Calculated properties

Ir5Rh4Cr4 (I4/m) by r²SCAN => Cr 3d partial density of states at the Fermi level per eV per Cr atom 0.65, Rh 4d partial density of states at the Fermi level per eV per Rh atom 0.71, Ir 5d partial density of states at the Fermi level per eV per Ir atom 0.58